[r²SCAN + spin-orbit coupling] barium strontium silicide Ba₃SrSi₂ (space group Pmc2₁), conduction-band electrons (remark: The undoped crystal's own electrons and holes change the coefficient by 10 μV/K or more up to 10¹⁸ per cm³ at 600 K and up to 10¹⁹ at 900 K, and the second set's often at heavier doping and lower temperature too. Those values hang on the gap, and on giving electrons and holes the same relaxation time. r2SCAN usually makes a gap too narrow. HSE06 gives these bands a gap of 0.60 eV): highest power factor over relaxation time (600 K) = 12 ×10¹⁰ W/(m K² s)